DFT-r2SCAN gives Zn3CaBa2 (space group Cmmm, No. 65) a Ba 5d partial density of states at the Fermi level per eV per Ba atom of 0.96, a Ca 3d partial density of states at the Fermi level per eV per Ca atom of 0.60 and a Zn 3d partial density of states at the Fermi level per eV per Zn atom of 0.005.